Cs3Bi2I6Cl3 in P-3m1, (10-12) surface; r2SCAN+rVV10; surface energy: 0.2 J m⁻²
NaGeTaO₅ in C2/c, No. 15, (001) slab; DFT-r2SCAN; surface energy: 1.2 J m⁻²